Calculated properties

PET-OMat-S (machine-learned potential) predicts that ReTiB₂ (space group Amm2) has a formation enthalpy of -0.70 eV atom⁻¹.